Calculated properties

Crystal; Symmetry; System; Functional; Remark; Calculated energy gap [eV]; experimental value
In3GaTe2Se2; F222; -1.5% biaxial strain in the (010) plane; PBE; doubtful: the gap is so narrow that the bands may be crossed or inverted; 0.09; -
VPt2NiSi2; Pmc21; -; revTPSS; -; 0.00; -
AgLaO2; R-3m; -; HSE06@PBE; -; 3.14; -
In2Al4N5Sb; P3m1; +2% (0001) biaxial strain; rev-vdW-DF2; -; 0.00; -
2H-WTe2; P63/mmc; -; PBE0; -; 1.91; WTe2 (1T', 6-layer polytype): band gap 0.06 eV (quantum spin Hall monolayer on bilayer graphene/6H-SiC, ARPES)
H2CdGeO4; Pm; -0.5% (001) biaxial strain; PBEsol; -; 1.31; -
K2NiF4-type Sr2ZrO4; -; +1.6% (001) biaxial strain; PBE; -; 3.09; -
Sn4S4Te3Se; -; 2D slab; LDA; -; 0.00; -
GaScAl2O6; R3; -2.25% (0001) biaxial strain; PBEsol; -; 5.06; -
PbGeSSe; Pmc21; -; HSE06@PBE; -; 1.17; -
RuRh2CoAl4; P4mm; biaxially strained by -2.25% in the (001) plane, cell otherwise fixed; r2SCAN; -; 0.00; -
GeSi11; P3m1; in the SnSi11 lattice; LDA; -; 0.54; -